Simulation summary

Calculations on a Ga atom (neighbours O at 1.82, 1.87, 1.99, 2.01 and 2.03 Å; nearest metal In at 3.12 Å; 2.8 Å from the defect) at interstitial H (charge +1; as a hydroxyl; nearest metals Zn at 2.3 Å, In at 2.4 Å, Ga at 2.6 Å, In at 2.6 Å and Ga at 2.8 Å) in In-Ga-Zn oxide (amorphous, 1:2:1 metal atomic ratio) with r2SCAN meta-GGA (remark: not checked against measurements; a learned potential made the glass; without the cell's charged background, about 0.2 eV higher per unit of positive charge; with the core hole its sign may differ) yield an initial-state ΔBE(Ga 1s) vs. the Ga mean in the defect-free film of 0.07 eV and an initial-state Ga 1s core-level shift (CLS) from the same atom's binding energy in the pristine structure of 0.42 eV.

Calculations on a Ga atom (bonded to 4 O; 2.77 Å from the defect) at interstitial H (charge +1; as a hydroxyl; nearest metals Ga at 2.5 Å, Ga at 2.6 Å, Ga at 2.8 Å, Ga at 2.9 Å and In at 3.1 Å) in amorphous In-Ga oxide (In:Ga = 1:2) with r2SCAN meta-GGA (remark: not checked against measurements; a learned potential made the glass; includes a lasting rearrangement of the glass; without the cell's charged background, about 0.2 eV higher per unit of positive charge; with the core hole its sign may differ) yield an initial-state ΔBE(Ga 1s) vs. the Ga mean in the defect-free film of 0.28 eV and an initial-state Ga 1s core-level shift (CLS) from the same atom's binding energy in the pristine structure of 0.19 eV.

Calculations on a Ga atom (bonded to 4 O; 3.95 Å from the defect) at an O vacancy (charge +2; the missing O was bonded to 1 Ga and 2 Zn; nearest metals Ga at 2.2 Å, Zn at 2.4 Å, Zn at 2.6 Å, Ga at 3.2 Å and Ga at 3.5 Å) in In-Ga-Zn oxide (amorphous, 1:4:1 metal atomic ratio) with r2SCAN meta-GGA (remark: not checked against measurements; a learned potential made the glass; includes a lasting rearrangement of the glass; without the cell's charged background, about 0.2 eV higher per unit of positive charge; with the core hole its sign may differ) yield an initial-state ΔBE(Ga 1s) vs. the Ga mean in the defect-free film of 0.33 eV and an initial-state Ga 1s core-level shift (CLS) from the same atom's binding energy in the pristine structure of 0.08 eV.

With r2SCAN meta-GGA, we obtain for a Ga atom (with a share of the trapped electrons; neighbours O at 1.89, 1.89 and 2.06 Å; nearest metal Zn at 2.52 Å; 1.95 Å from the defect) at an O vacancy (charge 0; the missing O was bonded to 2 Ga and 1 Zn; nearest metals Zn at 1.5 Å, Ga at 1.9 Å, Ga at 2.4 Å, Zn at 3.2 Å and Zn at 3.4 Å) in amorphous gallium-zinc oxide (1:2 Ga:Zn) (remark: not checked against measurements; a learned potential made the glass; with the core hole its sign may differ) an initial-state ΔBE(Ga 1s) vs. the Ga mean in the defect-free film of -0.01 eV and an initial-state Ga 1s core-level shift (CLS) from the same atom's binding energy in the pristine structure of -0.21 eV.